Simulation summary

N substituting for O near the a-HfO₂/a-In₃GaZn₂O₈ interface, site with 2 Hf, 1 In and 1 Zn neighbors in amorphous HfO₂, 0.5 Å away from interface 1
functional: DFT-r2SCAN
remark: one site in one model; includes a wider rearrangement of the stack; the same calculation in HSE06 missed its lab check
U_eff (q = 0): -0.46 eV

baddeleyite (ZrO₂), Tc_Zr defect, overall spin moment 3 μB when the defect charge is 0, 2 μB when it is -1
functional: DD-r2SCAN
(0/-) thermodynamic transition level above the valence band edge: 4.36 eV
(0/-) thermodynamic transition level below the conduction band edge: 1.65 eV

a 5-atom Pd cluster on bare TiC(100), lowest form found, unreacted with the surface
functional: RPBE
remark: the same calculation in r2SCAN+rVV10 missed its lab check
energy gain per atom on clustering of isolated adatoms (positive if clustering is favourable): 0.29 eV
E_detach (one atom to an isolated adatom): 0.33 eV
cluster binding energy per atom with respect to atoms in vacuum (> 0 if bound): 2.84 eV
fragmentation energy, N → 3 + 2 atoms, both fragments adsorbed: 0.45 eV

an extra O atom in amorphous Mo36Si18N46, in one cell, at the highest saddle of the easiest endless path, with nearby atoms Si 1.61, Mo 1.89, N 2.22 Å away
functional: DFT-r2SCAN
remark: a learned potential made the glass
Bader charge QB of oxygen: -1.36 e
partial atomic volume Ω_O (rough estimate): 12.4 Å^3
Δμ_cell from adding O: -0.32 μ_B
displacement of the most displaced host atom (Si): 0.39 Å